Compound & Symmetry & Case & Method & Maximum S²σ/τ at room temperature [×10¹⁰ W/(m K² s)] & Maximum S²σ/τ at 600 K [×10¹⁰ W/(m K² s)] & Maximum S²σ/τ at 900 K [×10¹⁰ W/(m K² s)] \\
\hline
cubic ZrOSe & P2$_1$3, #198 & conduction electrons & HSE06+SOC & 19 & 41 & 52 \\
YScW2N6 & C2/c & electrons & r2SCAN+SOC & 8.1 & 16 & 21 \\